alpha-quartz SiO2 (space group P3221), Ge on Si's site next to a vacancy of O, net spin 1 μB at charge +1 and 0 μB at charge 0, in a metastable form at charge +1; DD-r2SCAN (remark: one charge is never the lowest (negative U); one vibration describes it poorly; such values missed their lab check); Huang–Rhys factor for lattice relaxation after the charge-state change 0 → +1, evaluated in charge state +1: 46; effective vibrational energy ħΩ of the charge +1 state along the +1/0 configuration coordinate: 52 meV; Huang–Rhys factor for lattice relaxation after the charge-state change +1 → 0, evaluated in charge state 0: 86; effective vibrational energy ħΩ of the charge 0 state along the +1/0 configuration coordinate: 38 meV; PL band width W(0 K) for hole capture by the 0 state: 0.56 eV